Calculations on rhombohedral Mn$_2$PBr (R$\bar{3}$m) with PBEsol (remark: not the ground state) yield a V/N of 16 A^3/atom.

With LDA, we obtain for Ge2InSbSe5 (R3m) a V/N of 24 A^3/atom.